Simulation summary

formula & space group & case & theory & remark & calculated E_gap [eV] \\
\hline
Cd5MgS2Te4 & P3m1 & P = 6 GPa & DFT (LDA) & doubtful: the gap is so narrow that the bands may be crossed or inverted & 0.1 \\
ordered RbAl0.25Ga0.75Si0.5Ge0.5 & Imm2 & +2.4% strain along the [001] axis, no transverse cell relaxation & optB88-vdW & - & 0.0 \\
NaSe & P-1 & - & GW (G₀W₀@HSE06) & - & 3.2 \\
SrZn2SnSi & I4mm & - & DFT-HSE06 & - & 0.0 \\